β-V2N [P-31m]
functional: r²SCAN+rVV10
electronic DOS in a window of about ±0.2 eV centered on the Fermi energy: 0.508 states/eV per atom

Si2Sb2O [I4/mmm]
functional: rSCAN
electronic DOS in a window of about ±0.2 eV centered on the Fermi energy: 0.316 states/eV per atom